Calculated properties

At the HSE06+BSE level, GaOBr (Pmmn) shows a RI at 589 nm (incl. excitons) of 2.184.
According to HSE06+BSE, BaAl2GeO6 (R-3) has a RI at 589 nm (incl. excitons) of 1.837.
According to HSE06+BSE, barium strontium sulfide (BaSr₂S₃) (C2/m) has a RI at 589 nm (incl. excitons) of 2.355.
At the HSE06+BSE level, Al₂Mg₃O₈Si (Cm) (+0.5% biaxial strain in the (010) plane) shows a RI at 589 nm (incl. excitons) of 1.787.